Simulation summary

crystal  space group  case  functional  formation energy per atom [eV/atom]
YCu$_3$Sb$_2$  P$\bar{3}$m1, #164  no spin  r2SCAN+rVV10  -0.37
Al$_4$As$_2$Se$_3$  Cc, #9  -  r2SCAN+rVV10  -0.80
CuAuGe  I$\bar{4}$m2, #119  -  r2SCAN  -0.02
CrAgAl2  P4/mmm  -  r2SCAN  0.12
Ti$_3$NbP$_5$  P$\bar{6}$2m, #189  -  r2SCAN+rVV10  -0.83
Hf2Mn3Co  P63/mmc  -  r2SCAN  -0.20
Mn$_4$N$_3$  P4/mmm, #123  -  r2SCAN  -0.58
Al$_2$MoO$_5$  P$\bar{1}$, #2  -  r2SCAN  -2.77
TaN$_2$  C2/m, #12  -  r2SCAN  -1.05
Pd$_3$C$_2$  P$\bar{3}$1m, #162  -  r2SCAN  0.07
MnGeO$_4$  I4$_1$md, #109  -  HSE06  -1.66
LaY$_2$RhAl$_3$Si$_2$  Amm2, #38  -  r2SCAN  -0.85